First-principles data

orthorhombic TiVO₄ (Cmmm), +0.5% isotropic strain within the (010) plane; DFT-PBEsol; magnetization M: 0.17 Bohr magnetons per atom
hexagonal NbMoN₂ (P6̄m2), under 2.5 GPa; DFT-PBE; volume: 10.5 A^3/atom